Q: What does HSE06-D3(BJ)//r2SCAN+rVV10 give for the etch step (*N)2SiF2 + H2O(g) → (*N)SiF2(OH) + *NH (H2O breaking the Si-N back bond; once the site has reacted with 1 HF) on amorphous Si3N4 surface terminated with 4.3 NH2 and 4.3 NH per nm² (at the silicon atom that originally has 1.59 and 1.60 Å Si-F bonds and 1.72 and 1.73 Å Si-N bonds, losing the 1.72 Å bond, 1.16 nm² per cell) (remark: r2SCAN+rVV10 missed its lab check on barriers; its edge-sharing tetrahedra may be unusually reactive; one patch of a glass that a learned potential made; one site of one small amorphous model; the surface is metastable, as it has a lower form)?
A: The ΔE‡ relative to the adsorbed reactants is 1.77 eV, the saddle-point energy relative to the separated-reactant asymptote is 1.13 eV and the ΔE‡_rev is 1.53 eV.

Task: estimate the r2SCAN+rVV10 result for the reaction Si2Cl6(g) → Si2Cl5* + Cl* (dissociative adsorption) at two bonded surface atoms (bare Si and bare Si) on otherwise H-covered Si(110) (1.25 nm² cell) (remark: this method missed its lab check on barriers).
Answer: barrier height ΔE‡ referenced to the adsorbed reactant state 0.28 eV, saddle-point energy relative to the reactant asymptote -0.14 eV, ΔE‡_rev 2.12 eV and overall ΔE‡ (greatest rise from any state to any that follows it) 0.28 eV

Task: estimate the rev-vdW-DF2//r2SCAN+rVV10 result for the reaction NH3(g) → NH2* + H* (dissociative adsorption; NH2 goes to the Al atom and H to the N atom) at two bonded surface atoms (bare Al and bare N) on clean GaN(10-10) (1.32 nm² cell) (remark: r2SCAN+rVV10 missed its lab check on barriers).
Answer: forward reaction barrier from the adsorbed state 0.80 eV and ΔE_TS with reactants at infinite separation as reference -1.08 eV

Q: What does r2SCAN+rVV10 give for the reaction C4H10O3P* + H2 → BuPO3H2 + H* at a full inhibitor layer of butylphosphonic acid (bound by BuPO3H2 → PC4H10O3* + ½ H2; 5.4 per nm²) on clean (110) facet of W (simulation cell cross-section 1.48 nm²) (remark: this method missed its lab check on layers' densities and losses)?
A: The transition-state energy relative to the adsorbed state is 1.49 eV, the ΔE‡ relative to the separated reactants is 1.39 eV, the reaction energy from the separated reactants to the adsorbed products is 0.96 eV, the ΔE_rxn (separated reactants → separated products) is 2.84 eV, the energy of the separated products relative to the separated reactants, with surface annealing is 2.61 eV and the desorption energy E_des of the gas-phase product is 1.88 eV.

Task: estimate the rev-vdW-DF2 on r2SCAN+rVV10 geometries result for the reaction Mg-O + H2O → Mg-OH + H-O of one molecule with one Mg-O bond in amorphous CaMgSi2O6 network (at one 2.02 Å bond picked for a low transition state and for a low product, with the attacked Mg bonded to 5 O, and the leaving O to 1 Si, 1 Mg and 1 Ca at angles of 88° and 118° to the bond) (remark: barely checked against measurements; a learned potential made the glass; other bonds change too; probably about 0.2 eV too low, to judge by coupled cluster on molecules; the search is unsure in glasses with a metal; includes the molecule's move from another atom, where it may react more easily; the attacked bond doesn't fully break).
Answer: activation energy relative to the molecule's lowest-energy state next to the bond 0.29 eV

Task: estimate the RPBE//r2SCAN+rVV10 result for the reaction Si2H6(g) → SiH3* + SiH3* (dissociative adsorption; SiH3 goes to the Si atom and SiH3 to the Sn atom) at the two atoms of one dimer (bare Si and bare Sn) on otherwise H-terminated Si(001)-(2×1) (periodic surface cell, 2.36 nm²) (remark: r2SCAN+rVV10 missed its lab check on barriers; one fragment hasn't reached its own site).
Answer: forward reaction barrier from the adsorbed state 0.61 eV, ΔE_TS with reactants at infinite separation as reference 0.77 eV and E_a,overall (largest energy increase from any state to a later one) 0.77 eV

Task: estimate the HSE06-D3(BJ)//r2SCAN+rVV10 result for the etch step *Sr + *OH + HF(g) + H2O(g) → *Sr-F + H2O(g) + H2O(g) (HF turning OH into H2O, with H2O as the proton's relay, with its F going to Sr) on hydroxylated tetragonal SrTiO3(001), SrO-ended, with 3.3 OH that bridge two Sr and 3.3 lattice OH per nm² (1.21 nm^2 surface supercell) (remark: not checked against measurements; a higher saddle may lie on the way; the saddle covers only a later part of the step; the saddle may be that of another motion; the surface is metastable, as it has a lower form).
Answer: activation energy from the initial state 0.05 eV, saddle-point energy relative to the separated reactants -2.30 eV and effective activation energy E_a,eff (largest uphill climb from any state to a later one, desorption included) 1.61 eV

Task: estimate the HSE06-D3(BJ)//r2SCAN+rVV10 with a ωB97M-V cluster correction result for the etch step (*Ge)(*Si)SiCl2 + HCl(g) → (*Si)SiCl3 + *GeH (HCl breaking the Si-Ge back bond; once the site has reacted with 1 HCl) on Si0.5Ge0.5(100)(2×1) with one Cl per dimer atom (1.22 nm^2 surface supercell) (remark: r2SCAN+rVV10 missed its lab check on barriers; includes the strain of a crowded layer; one random arrangement of the alloy).
Answer: intrinsic barrier from the adsorbed state 2.02 eV, saddle-point energy relative to the separated reactants 1.85 eV and E_a,overall (largest rise from any state to a later one) 2.02 eV

Task: estimate the HSE06-D3(BJ)//r2SCAN+rVV10 result for the etch step (*O)3SiF + HF(g) → (*O)2SiF2 + *OH (HF breaking the Si-O back bond) on silanol-terminated alpha-cristobalite SiO2 (101) surface, 4.9 OH nm⁻², all single silanols (1.63 nm^2 surface supercell) (remark: r2SCAN+rVV10 missed its lab check on barriers).
Answer: intrinsic barrier from the adsorbed state 1.61 eV, saddle-point energy relative to the separated reactants 0.99 eV and backward reaction barrier 0.76 eV

Q: What does rev-vdW-DF2//r2SCAN+rVV10 give for the reaction Si3H8(g) → SiH(SiH3)2* + H* (dissociative adsorption) at neighbouring atoms of two dimers in one row (bare Ge and bare Ge) on bare Ge(001)-2×1 surface (periodic surface cell, 2.56 nm²) (remark: r2SCAN+rVV10 missed its lab check on barriers)?
A: The forward reaction barrier from the adsorbed state is 0.60 eV, the ΔE_TS with reactants at infinite separation as reference is -0.03 eV, the backward reaction barrier is 1.38 eV and the E_a,overall (largest energy increase from any state to a later one) is 0.60 eV.

Q: What does optB88-vdW//r2SCAN+rVV10 give for the reaction O-H* + WCl5 → O-WCl4* + HCl on amorphous Al2O3 film surface with an areal OH density of 7.2/nm² (simulation cell cross-section 1.11 nm²) (remark: r2SCAN+rVV10 missed its lab check on barriers; a lower path may exist; includes a surface proton's move; one patch of a glass that a learned potential made; the adsorbed molecule has a nearly broken bond; the slab has a lower form)?
A: The transition-state energy relative to the adsorbed state is 0.73 eV.

Q: What does RPBE//r2SCAN+rVV10 give for the reaction SiCl3CH3(g) → SiCl2CH3* + Cl* (dissociative adsorption) at two neighbouring top atoms (bare Si and bare Si) on otherwise H-covered (0001) surface of 4H-SiC (periodic surface cell, 0.98 nm²) (remark: r2SCAN+rVV10 missed its lab check on barriers; a spin crossing wasn't calculated; a structure isn't fully relaxed; its electronic state is in doubt)?
A: The forward reaction barrier from the adsorbed state is 0.52 eV and the E_a,overall (largest energy increase from any state to a later one) is 0.69 eV.

Q: What does optB88-vdW//r2SCAN+rVV10 give for the reaction C7H5O* + H2 → benzaldehyde + H* at a full inhibitor layer of benzaldehyde (bound by benzaldehyde → C7H5O* + ½ H2; 2.0 per nm²) on clean (110) facet of Mo (simulation cell cross-section 1.54 nm²) (remark: r2SCAN+rVV10 missed its lab check on layers' densities and losses; a barrierless path may exist; the saddle covers only part of the step; the saddle may be that of another motion; the top comes before the co-reactant splits)?
A: The transition-state energy relative to the adsorbed state is 0.14 eV, the ΔE‡ relative to the separated reactants is -0.02 eV and the maximum activation energy from any minimum along the reaction path is 0.85 eV.

Task: estimate the rev-vdW-DF2//r2SCAN+rVV10 result for the reaction SiH3(NSi2H6) → SiH2(NSi2H6)* + H* on clean (111) facet of Cu (simulation cell cross-section 0.88 nm²) (remark: r2SCAN+rVV10 missed its lab check on barriers).
Answer: transition-state energy relative to the adsorbed state 0.05 eV and ΔE‡ relative to the separated reactants -0.53 eV

Q: What does optB88-vdW//r2SCAN+rVV10 give for the reaction Ru(tmm)(CO)3 → C7H5O3Ru* + H* (by C-H scission; Ru(tmm)(CO)3 = tricarbonyl(trimethylenemethane)ruthenium) on model native oxide of W: a-WO3, 4.1 OH nm⁻² (simulation cell cross-section 1.46 nm²) (remark: r2SCAN+rVV10 missed its lab check on barriers; one patch of a glass that a learned potential made)?
A: The transition-state energy relative to the adsorbed state is 2.02 eV and the ΔE‡ relative to the separated reactants is 1.18 eV.

Task: estimate the r2SCAN+rVV10 result for the reaction Hf(OtBu)4 → Hf(OtBu)3* + OtBu* (Hf(OtBu)4 = tetrakis(tert-butoxo)hafnium) on bare Ru(0001) (1.57 nm² cell) (remark: this method missed its lab check on barriers; a lower path may exist; crowded by its periodic images; the saddle may be that of another motion).
Answer: transition-state energy relative to the adsorbed state 0.46 eV and ΔE‡ relative to the separated reactants -2.44 eV